Calculated properties

## B2 ruthenium aluminide in Pm-3m, uniaxial strain ε = -4.5% along [111]
r2SCAN meta-GGA results
remark: without LO-TO splitting
highest Γ-point phonon frequency: 396 cm^-1

## tetragonal CaRhSi5 in P4/mmm
DFT (PBEsol) results
remark: without LO-TO splitting
highest Γ-point phonon frequency: 348 cm^-1

## In4P3Sb in Amm2, -0.75% biaxial strain in the (100) plane
GFN1-xTB (tight binding) results
remark: without LO-TO splitting
highest Γ-point phonon frequency: 334 cm^-1

## In2Se in P-3m1
HSE06 hybrid DFT results
remark: without LO-TO splitting
highest Γ-point phonon frequency: 118 cm^-1

## monoclinic ordered Zr0.5Ti0.5Se2 in P2/m, uniaxial strain ε = -3% along [010]
rVV10 results
remark: without LO-TO splitting
highest Γ-point phonon frequency: 272 cm^-1

## tetragonal AlBSb2 in P-4m2
r2SCAN meta-GGA results
remark: without LO-TO splitting
highest Γ-point phonon frequency: 536 cm^-1

## cubic Pt2CuAl in Fm-3m
DFT (PBEsol) results
remark: without LO-TO splitting
highest Γ-point phonon frequency: 281 cm^-1

## Ce3CrN in Pm-3m, on the lattice of Ce3AlN
DFT (PBEsol) results
remark: without LO-TO splitting
highest Γ-point phonon frequency: 379 cm^-1